Simulation summary

crystal & symmetry & theory & distance to the next valence band [eV] \\
\hline
ordered Ba0.25Sr2.75AlO4F & No. 89 & DFT-r2SCAN & 0.00 \\